Computed values

triclinic WSeTe (space group P1) by rev-vdW-DF2 → volume 24 Å3/atom
Sn5Se6 (space group R-3m), on the lattice of Sn5Te6 by rev-vdW-DF2 → computed bandgap energy 0.0 eV